Simulation summary

## Nb2Te (P4/nmm, #129), neutral Va_Nb defect (13-fold site), 24-site supercell
r²SCAN+D3(BJ) results
electronic density of states near the Fermi level (within about 0.4 eV): 0.581 states/eV per atom

## Sn4CrSe8 (R-3m, #166)
hybrid DFT (HSE06) results
largest on-site spin moment: 3.164 Bohr magnetons

## Pt3TeSSe4 (P3m1)
r²SCAN+D3(BJ) results
a-axis length: 3.754 angstrom
c-axis length: 15.58 angstrom

## Pt2ZrSr (P4/mmm, #123), (110) face, 9.6 Å thick film
DFT (r2SCAN) results
average nearest-neighbor distance ⟨dNN⟩: 2.820 angstrom
film thickness t from the outermost nuclear positions: 8.042 angstrom
minimum interatomic distance: 2.675 angstrom